Q: What does SevenNet-l3i5 (machine-learned potential) give for Cu<sub>6</sub>AsPO<sub>8</sub> in P23, No. 195 (remark: without LO-TO splitting)?
A: The highest optical phonon frequency at Γ is 904 cm^-1.

Q: What does DFT (PBEsol) give for HgCuO in Cmme, No. 67 (remark: without LO-TO splitting)?
A: The highest optical phonon frequency at Γ is 649 cm^-1.

Q: What does DFT (PBEsol) give for a 2D slab of WTe<sub>2</sub> (+2% biaxial strain in its plane) (remark: without LO-TO splitting)?
A: The highest optical phonon frequency at Γ is 244 cm^-1.

Task: estimate the DFT (PBEsol) result for o-HfO<sub>2</sub> in Pca2<sub>1</sub>, No. 29 (+2.4% biaxial strain in the (010) plane) (remark: without LO-TO splitting).
Answer: highest optical phonon frequency at Γ 730 cm^-1
In the lab, unstrained HfO2 (monoclinic, P21/c) shows a highest zone-centre phonon of 774 cm⁻¹ (highest Raman-active mode, Raman spectroscopy).

Task: estimate the DFT (PBE) result for α-GeTe (-1% biaxial strain in the (11-20) plane) (remark: without LO-TO splitting).
Answer: highest optical phonon frequency at Γ 141 cm^-1
Experimentally, unstrained GeTe (rhombohedral, R3m) has a highest zone-centre phonon of 122 cm⁻¹ (A1 mode, Raman).

Q: What does DFT (PBE) give for Cd<sub>6</sub>S<sub>3</sub>Te<sub>2</sub>Se in P31m, No. 157 (remark: without LO-TO splitting)?
A: The highest optical phonon frequency at Γ is 246 cm^-1.

Task: estimate the r2SCAN meta-GGA result for ordered Hf<sub>0.5</sub>Zr<sub>0.5</sub>C in P4/mmm, No. 123 (remark: without LO-TO splitting).
Answer: highest optical phonon frequency at Γ 567 cm^-1

Task: estimate the EAM (force field) result for ordered W<sub>0.5</sub>Mo<sub>0.5</sub> in Cmme, No. 67 (+1% biaxial strain in the (010) plane) (remark: without LO-TO splitting).
Answer: highest optical phonon frequency at Γ 262 cm^-1